Formula  Symmetry  Case  Method  Remark  Result
MgB7  C2/m  lutetium substitutional on magnesium (2-fold site), substitution level 1/8  r2SCAN meta-GGA  -  substitution energy -1.10 eV
PdAg8  I4/mmm  neutral silver vacancy (next to 11 Ag and 1 Pd), supercell size: 27 atoms  DFT (PBEsol)  -  N(E) within ~0.4 eV of EF 0.269 states/eV per atom
CoPtSe4  -  neutral Se-on-Co antisite in a sheet, 36-atom cell  N12  -  N(E) within ~0.4 eV of EF 0.612 states/eV per atom
(001)-oriented CoNi2Sn4 surface  C2/m  thickness t = 10.0 Å  DFT-LDA  -  N(E) within ~0.2 eV of EF 0.608 states/eV per atom
Zr3VTe8  R-3m  bismuth substitutional on tellurium (next to 1 V and 2 Zr), substitution level 1/16  HSE06+D3(BJ)  -  total spin moment per cell 3.353 μB; largest atomic spin magnetic moment 2.138 μB
Cs2CaZn2Se4  C2/m  -  r²SCAN+SOC  -  atomic volume 29.9 Å3/atom
(001)-oriented Y6CoCu5 surface  Immm  thickness t = 14.4 Å  r²SCAN+rVV10  doubtful: it includes the strain energy of another functional's geometry  surface energy γ 1.29 J m⁻²
AgCuIn4  Cccm  neutral indium vacancy (site 1 of 2), 36-atom cell, chemical potentials of the pure elements  PET-OMAD-S (machine-learned potential)  -  defect formation energy 0.65 eV